{"compound": "the gas-phase reaction RhCl(CO)2 → RhCl(CO) + CO", "method": "a collision-limit estimate on r2SCAN-D4//PBE0-D3(BJ)", "remark": "not checked against measurements; spin-orbit coupling is treated only roughly", "upper limit of log10 k∞ (k∞ in s⁻¹) at 200 °C": -7.3, "upper limit of log10 k∞ (k∞ in s⁻¹) at 300 °C": -3.0, "upper limit of log10 k∞ (k∞ in s⁻¹) at 400 °C": 0.0}
{"compound": "gas-phase reaction ZnFCl → ZnCl + F", "method": "a collision-limit estimate on PBE0-D3(BJ)", "remark": "not checked against measurements", "upper limit of log10 k∞ (k∞ in s⁻¹) at 200 °C": -36.6, "upper limit of log10 k∞ (k∞ in s⁻¹) at 300 °C": -27.3, "upper limit of log10 k∞ (k∞ in s⁻¹) at 400 °C": -20.7}
{"compound": "gas-phase reaction NbOCl3 → NbOCl2 + Cl", "method": "a collision-limit estimate on PBE0-D3(BJ)", "remark": "not checked against measurements", "upper limit of log10 k∞ (k∞ in s⁻¹) at 200 °C": -30.4, "upper limit of log10 k∞ (k∞ in s⁻¹) at 300 °C": -22.0, "upper limit of log10 k∞ (k∞ in s⁻¹) at 400 °C": -16.1}
{"compound": "gas-phase reaction [Mg(NHMe)2]2 → 2 Mg(NHMe)2", "method": "a collision-limit estimate on ωB97M-V//PBE0-D3(BJ)", "remark": "not checked against measurements", "upper limit of log10 k∞ (k∞ in s⁻¹) at 200 °C": -8.0, "upper limit of log10 k∞ (k∞ in s⁻¹) at 300 °C": -3.2, "upper limit of log10 k∞ (k∞ in s⁻¹) at 400 °C": 0.2}